Simulation summary

The reaction Y-O + H2 → Y-H + H-O of one molecule with one Y-O bond in amorphous Y2O3 (at one 2.32 Å bond picked for a low transition state, with the attacked Y bonded to 6 O, and the leaving O to 3 Y at angles of 96° and 131° to the bond, at the transition state) was studied in r2SCAN+rVV10 (remark: a learned potential made the glass; other bonds change too), where its Bader charge of the attacked Y equals 2.17 e, its Bader charge of the leaving O equals -1.39 e, its Bader charge of the molecule's attacking H equals -0.43 e and its Bader charge of the transferred H equals 0.33 e.